PBEsol gives the (110) surface of HfNbMn2 [P4/mmm] (4.3 Å film) a net magnetic moment of 0.66 μB per atom.
PBEsol predicts that the (001) GaCoGe surface [No. 129] (10.9 Å film) has a net magnetic moment of 0.16 μB per atom.
r²SCAN gives MnGe₄Se₅ [No. 79] a net magnetic moment of 0.50 μB per atom.
HISS gives the (110) NiCo₂Fe₃ surface [No. 99] (3.5 Å film) a net magnetic moment of 2.33 μB per atom.
HSE06 predicts that the (11-20) Cu₂Pt₂Co surface [No. 160] (4.0 Å film) has a net magnetic moment of 0.63 μB per atom.
PBEsol gives TaCrAlC [P-6m2] a net magnetic moment of 0.06 μB per atom.
HSE06 gives the (110) surface of Fe4RhPd4 [I4/mmm] (11.2 Å film) a net magnetic moment of 1.78 μB per atom.
PBEsol predicts that the (110) surface of Sr2Mn2SnO8 [C2/m] (15.5 Å film) has a net magnetic moment of 0.46 μB per atom.
r2SCAN-L predicts that CoMn₂O₆ [No. 162] has a net magnetic moment of 0.78 μB per atom.
HSE06 gives the (11-20) GaCuMn surface [No. 194] (8.2 Å film) a net magnetic moment of 1.37 μB per atom.
r²SCAN gives CeKSe₄ [No. 125] a net magnetic moment of 0.17 μB per atom.
PBEsol gives the (11-20) Co₃Mn₃Si₂ surface [No. 160] (5.9 Å film) (remark: doubtful: the cells may be in different spin or electronic states, so their differences needn't come from the stated change) a net magnetic moment of 0.71 μB per atom.
PBEsol predicts that the (001) surface of Al2VO5 [Cmcm] (9.6 Å film) has a net magnetic moment of 0.12 μB per atom.
HISS predicts that the (10-10) AlCo₄W surface [No. 164] (12.0 Å film) has a net magnetic moment of 1.29 μB per atom.
r²SCAN predicts that a thin (100)-oriented layer of Ni₃Fe₇ (about 13 Å thick ({110} on the underlying cubic axes), with Co for the outermost Fe) has a net magnetic moment of 2.12 μB per atom.
HSE06 gives the (100) CrSrBaO₄ surface [No. 11] (11.1 Å film) a net magnetic moment of 0.29 μB per atom.
rev-vdW-DF2 predicts that Ce₆Ge₃Br₄Cl₂ [No. 12] has a net magnetic moment of 0.36 μB per atom.
PBEsol predicts that the (100) Co₃Si surface [No. 139] (5.3 Å film) has a net magnetic moment of 0.80 μB per atom.
PBEsol gives the (11-20) PbCuF₆ surface [No. 148] (10.8 Å film) a net magnetic moment of 0.12 μB per atom.
HSE06 predicts that Co₅FeMn [No. 10] has a net magnetic moment of 2.20 μB per atom.
AM05 gives VTiO₄ [No. 119] a net magnetic moment of 0.16 μB per atom.
HSE03 predicts that GdTe₃ [No. 63] has a net magnetic moment of 1.75 μB per atom.
PBEsol predicts that FeTa₅ [No. 123] has a net magnetic moment of 0.06 μB per atom.
r²SCAN gives W₂Fe₃V₃Hf₄ [No. 166] a net magnetic moment of 0.35 μB per atom.